crystal; method; W_sep [J/m2]; shortest distance across the interface [Å]; work function of the film minus that of the substrate [eV]
PdSi(011)/Sb(0001) stack; r2SCAN+rVV10; 0.89; 2.61; 0.54